First-principles data

According to spin-polarised G0W0 from HSE06, orthorhombic CrSeI (Pmmn, orthorhombic) (start: HSE06) has a margin from the conduction edge up to the lowest empty d level by G0W0 from HSE06 of 0.00 eV.